Computed values

CaZrGeO₅ (P-1), temp. 300 K by r2SCAN meta-GGA => cubic anharmonic force as a percentage of the harmonic force at classical thermal displacements 15, four-phonon share of heat-carrying phonon scattering in per cent 13, off-diagonal contribution to lattice thermal conductivity in percent 20
LaPS4 (I41/acd), at 600 K by r2SCAN+rVV10 => cubic anharmonic force as a percentage of the harmonic force at classical thermal displacements 23, four-phonon share of heat-carrying phonon scattering in per cent 12, off-diagonal contribution to lattice thermal conductivity in percent 21
BiAlO3 (R-3), at 300 K by r2SCAN+rVV10 => cubic anharmonic force as a percentage of the harmonic force at classical thermal displacements 14, four-phonon share of heat-carrying phonon scattering in per cent 2, off-diagonal contribution to lattice thermal conductivity in percent 2
Sr6ScGa(BO3)6 (R-3), at 600 K by r2SCAN meta-GGA => cubic anharmonic force as a percentage of the harmonic force at classical thermal displacements 19, four-phonon share of heat-carrying phonon scattering in per cent 12, off-diagonal contribution to lattice thermal conductivity in percent 35
Ca₂MnFeO₅ (Pnma), temp. 300 K by r2SCAN+U => cubic anharmonic force as a percentage of the harmonic force at classical thermal displacements 17, four-phonon share of heat-carrying phonon scattering in per cent 6, off-diagonal contribution to lattice thermal conductivity in percent 17
CdGeAsP (I2₁2₁2₁), temp. 600 K by r2SCAN meta-GGA => cubic anharmonic force as a percentage of the harmonic force at classical thermal displacements 25, four-phonon share of heat-carrying phonon scattering in per cent 21, off-diagonal contribution to lattice thermal conductivity in percent 3
CeSi₃N₅ (P2₁2₁2₁), temp. 600 K by r2SCAN meta-GGA => cubic anharmonic force as a percentage of the harmonic force at classical thermal displacements 17, four-phonon share of heat-carrying phonon scattering in per cent 8, off-diagonal contribution to lattice thermal conductivity in percent 22
Gd2TiO5 (Pnma), at 300 K by r2SCAN meta-GGA => cubic anharmonic force as a percentage of the harmonic force at classical thermal displacements 14, four-phonon share of heat-carrying phonon scattering in per cent 3, off-diagonal contribution to lattice thermal conductivity in percent 8
BaGdCuSe₃ (Cmcm), temp. 300 K by r2SCAN+rVV10 => cubic anharmonic force as a percentage of the harmonic force at classical thermal displacements 21, four-phonon share of heat-carrying phonon scattering in per cent 10, off-diagonal contribution to lattice thermal conductivity in percent 6
CuPtO₂ (Pmna), temp. 300 K by r2SCAN meta-GGA => cubic anharmonic force as a percentage of the harmonic force at classical thermal displacements 15, four-phonon share of heat-carrying phonon scattering in per cent 13, off-diagonal contribution to lattice thermal conductivity in percent 0.00
CrVS₄ (P-6m2), temp. 300 K by r2SCAN+rVV10 => cubic anharmonic force as a percentage of the harmonic force at classical thermal displacements 13, four-phonon share of heat-carrying phonon scattering in per cent 3, off-diagonal contribution to lattice thermal conductivity in percent 0.00
BaMn₂(PO₄)₂ (R-3), temp. 300 K by r2SCAN+U => cubic anharmonic force as a percentage of the harmonic force at classical thermal displacements 14, four-phonon share of heat-carrying phonon scattering in per cent 11, off-diagonal contribution to lattice thermal conductivity in percent 12
α-yttrium disilicate (P-1), temp. 600 K by r2SCAN meta-GGA => cubic anharmonic force as a percentage of the harmonic force at classical thermal displacements 19, four-phonon share of heat-carrying phonon scattering in per cent 18, off-diagonal contribution to lattice thermal conductivity in percent 54
CaCu₃O₄ (Pm-3n), temp. 300 K by r2SCAN meta-GGA => cubic anharmonic force as a percentage of the harmonic force at classical thermal displacements 19, four-phonon share of heat-carrying phonon scattering in per cent 4, off-diagonal contribution to lattice thermal conductivity in percent 4
Ba₃HfSn₂O₉ (P-3m1), temp. 600 K by r2SCAN meta-GGA => cubic anharmonic force as a percentage of the harmonic force at classical thermal displacements 20, four-phonon share of heat-carrying phonon scattering in per cent 16, off-diagonal contribution to lattice thermal conductivity in percent 19
EuCrO4 (I41/amd), at 600 K by r2SCAN meta-GGA => cubic anharmonic force as a percentage of the harmonic force at classical thermal displacements 22, four-phonon share of heat-carrying phonon scattering in per cent 14, off-diagonal contribution to lattice thermal conductivity in percent 10